DFT results

SrNi2(PO4)2 in P-1, no. 2
functional: r2SCAN+U
mean on site force constant (Sr): 106 N/m
mean on site force constant (Ni): 196 N/m
mean on site force constant (P): 990 N/m
mean on site force constant (O): 336 N/m